First-principles data

Calculations on the gas-phase reaction PtCp2 → PtCp + Cp with r2SCAN-D4//PBE0-D3(BJ) (remark: not checked against measurements) yield a bond dissociation enthalpy at 298 K of 312.2 kJ/mol.

With PBE0-D3(BJ), we obtain for the gas-phase reaction Ag(hfac)(C2H4) → Ag(hfac) + C2H4 (hfac: hexafluoroacetylacetonato) (remark: not checked against measurements) a bond dissociation enthalpy at 298 K of 119.1 kJ/mol and a reaction entropy at 298 K and 1 bar of 159 J/(mol K).